Calculated properties

Calculations on the 180° ferroelectric domain wall parallel to (010) in the polar orthorhombic (Pca2_1) phase of Hf0.875Zr0.125O2 (Pbca-type wall with reversal of the tetragonal pattern, polar layer facing polar layer, one random supercell of 168 sites) with r²SCAN on r²SCAN+rVV10 geometries (remark: not checked against measurements) yield a DW energy of -28 mJ/m² and a mean energy barrier for flat domain-wall motion by one step, with O remaining inside its cation tetrahedron of 613 mJ/m². With DFT-r2SCAN, we obtain for the 180° ferroelectric domain wall parallel to (010) in the polar orthorhombic (Pca2_1) phase of HfO2 (unflipped tetragonal pattern, in-register polar layers, under +3% (a) and 0% (b) strain orthogonal to the polar axis) (remark: not checked against measurements; the functionals may have ended in unlike forms of the wall) a DW energy of 278.5 mJ/m².